DFT results

[r²SCAN+rVV10] a-SiOC (9 at.% C, H-free, Si₄₂C₁₀O₆₄ supercell), one He atom, transition state at the bottleneck of one cell, in a ring of 10 Si, 1 C and 9 O atoms, centered 2.34 Å from the nearest atom of the unperturbed glass, shortest contact He–O 2.38 Å (remark: the glass is a bond-switching model): harmonic wavenumber of the guest with the glass held still (highest mode) = 400 cm-1, harmonic wavenumber of the guest with the glass held still (2nd highest mode) = 140 cm-1
[r²SCAN+rVV10] sp²-hybridized amorphous BN, one HF molecule, at rest in the lowest-energy site of one cell, centered 2.79 Å from the nearest atom of the pristine glass, shortest contact H–N 1.75 Å (remark: the glass is a bond-switching model; for the intact gas, which may also react with the glass): harmonic wavenumber of the guest with the glass held still (highest mode) = 3130 cm-1, harmonic wavenumber of the guest with the glass held still (2nd highest mode) = 890 cm-1, harmonic wavenumber of the guest with the glass held still (3rd highest mode) = 820 cm-1, harmonic wavenumber of the guest with the glass held still (4th highest mode) = 180 cm-1, harmonic wavenumber of the guest with the glass held still (5th highest mode) = 140 cm-1, harmonic wavenumber of the guest with the glass held still (6th highest mode) = 60 cm-1
[r²SCAN+rVV10] porous organosilica glass (SiCOH) with Me/Si = 2/3 (simulation cell: Si₂₇C₁₈O₄₅H₅₄), one CO2 molecule, at rest in the lowest-energy site of one cell, centered 2.83 Å from the nearest atom of the pristine glass, shortest contact O–H 2.72 Å (remark: the glass is a bond-switching model): harmonic wavenumber of the guest with the glass held still (7th highest mode) = 80 cm-1, harmonic wavenumber of the guest with the glass held still (8th highest mode) = 60 cm-1, harmonic wavenumber of the guest with the glass held still (9th highest mode) = 30 cm-1
[r²SCAN+rVV10] amorphous SiO₂ (OH/Si = 1/6, modeled as Si₃₆O₇₅H₆), one Xe atom, at rest in the lowest-energy site of one cell, centered 3.49 Å from the nearest atom of the pristine glass, shortest contact Xe–O 3.56 Å (remark: the glass is a bond-switching model): harmonic wavenumber of the guest with the glass held still (highest mode) = 50 cm-1, harmonic wavenumber of the guest with the glass held still (2nd highest mode) = 40 cm-1, harmonic wavenumber of the guest with the glass held still (3rd highest mode) = 20 cm-1
[r²SCAN+rVV10] amorphous hydrogenated silicon with 10 at.% hydrogen content (simulated as H₁₂Si₁₀₈), one NH3 molecule, lowest-energy interstitial site of one cell, centre 2.64 Å from the nearest pristine host atom, shortest nonbonded contact H···H 1.87 Å, static configuration (remark: a learned potential made the glass; bonds of the glass change; counted from a lower form of the glass): harmonic wavenumber of the guest with the glass held still (7th highest mode) = 770 cm-1, harmonic wavenumber of the guest with the glass held still (8th highest mode) = 760 cm-1, harmonic wavenumber of the guest with the glass held still (9th highest mode) = 410 cm-1, harmonic wavenumber of the guest with the glass held still (10th highest mode) = 170 cm-1, harmonic wavenumber of the guest with the glass held still (11th highest mode) = 150 cm-1
[r²SCAN+rVV10] amorphous phase of Si₄O₅N₂, one N2 molecule, at one cell's bottleneck, in a ring of 6 Si, 1 N and 5 O atoms, centred 1.98 Å from the nearest atom of the undisturbed glass, closest contact N to O 2.49 Å, at the transition state (remark: a learned potential made the glass): harmonic wavenumber of the guest with the glass held still (highest mode) = 2460 cm-1, harmonic wavenumber of the guest with the glass held still (2nd highest mode) = 350 cm-1, harmonic wavenumber of the guest with the glass held still (3rd highest mode) = 310 cm-1, harmonic wavenumber of the guest with the glass held still (4th highest mode) = 250 cm-1, harmonic wavenumber of the guest with the glass held still (5th highest mode) = 210 cm-1
[r²SCAN+rVV10] Si₂₂C₂₂O₃₃H₆₆ model of organosilicate glass (SiCOH) with a methyl-to-silicon ratio of 1, one H2O molecule, at rest in the lowest-energy site of one cell, centered 2.29 Å from the nearest atom of the pristine glass, shortest contact H–O 2.09 Å (remark: the glass is a bond-switching model): harmonic wavenumber of the guest with the glass held still (7th highest mode) = 140 cm-1, harmonic wavenumber of the guest with the glass held still (8th highest mode) = 120 cm-1, harmonic wavenumber of the guest with the glass held still (9th highest mode) = 100 cm-1
[r²SCAN+rVV10] amorphous ZrO2, one Kr atom, at one cell's bottleneck, in a ring of 5 Zr and 5 O atoms, centred 1.78 Å from the nearest atom of the undisturbed glass, closest contact Kr to O 2.50 Å, at the transition state (remark: a learned potential made the glass; bonds of the glass change; a lower path may be missing): harmonic wavenumber of the guest with the glass held still (highest mode) = 230 cm-1, harmonic wavenumber of the guest with the glass held still (2nd highest mode) = 170 cm-1
[r²SCAN+rVV10] amorphous Ta2O5, one N2 molecule, at one cell's bottleneck, in a ring of 5 Ta and 5 O atoms, centred 1.31 Å from the nearest atom of the undisturbed glass, closest contact N to O 2.41 Å, at the transition state (remark: a learned potential made the glass; bonds of the glass change): harmonic wavenumber of the guest with the glass held still (highest mode) = 2390 cm-1, harmonic wavenumber of the guest with the glass held still (2nd highest mode) = 360 cm-1, harmonic wavenumber of the guest with the glass held still (3rd highest mode) = 350 cm-1, harmonic wavenumber of the guest with the glass held still (4th highest mode) = 310 cm-1, harmonic wavenumber of the guest with the glass held still (5th highest mode) = 210 cm-1
[r²SCAN+rVV10] amorphous phase of HfSiO₄, one triplet O2 molecule, at one cell's bottleneck, in a ring of 3 Hf, 4 Si and 7 O atoms, centred 1.88 Å from the nearest atom of the undisturbed glass, closest contact O to O 2.37 Å, at the transition state (remark: a learned potential made the glass; bonds of the glass change; the search can miss sites where the gas takes an electron or reacts; the energy may include a settling of the glass): harmonic wavenumber of the guest with the glass held still (highest mode) = 1610 cm-1, harmonic wavenumber of the guest with the glass held still (2nd highest mode) = 340 cm-1, harmonic wavenumber of the guest with the glass held still (3rd highest mode) = 310 cm-1, harmonic wavenumber of the guest with the glass held still (4th highest mode) = 140 cm-1, harmonic wavenumber of the guest with the glass held still (5th highest mode) = 110 cm-1
[r²SCAN+rVV10] amorphous SiO2 of low density, one He atom, at one cell's bottleneck, in a ring of 8 Si and 8 O atoms, centred 2.31 Å from the nearest atom of the undisturbed glass, closest contact He to O 2.44 Å, at the transition state (remark: the glass is a bond-switching model): harmonic wavenumber of the guest with the glass held still (highest mode) = 380 cm-1, harmonic wavenumber of the guest with the glass held still (2nd highest mode) = 140 cm-1
[r²SCAN+rVV10] amorphous hydrogenated silicon carbonitride (a-SiCN:H) containing 21 at.% hydrogen (Si₄₆N₃₂C₂₆H₂₈ model), one H2 molecule, transition state at the bottleneck of one cell, ring of 11 Si, 5 C and 6 N atoms, centered 1.87 Å from the nearest atom of the unperturbed glass, shortest contact H–H 1.88 Å (remark: the glass is a bond-switching model; for the intact gas, which may also react with the glass): harmonic wavenumber of the guest with the glass held still (highest mode) = 4350 cm-1, harmonic wavenumber of the guest with the glass held still (2nd highest mode) = 620 cm-1, harmonic wavenumber of the guest with the glass held still (3rd highest mode) = 410 cm-1, harmonic wavenumber of the guest with the glass held still (4th highest mode) = 390 cm-1, harmonic wavenumber of the guest with the glass held still (5th highest mode) = 340 cm-1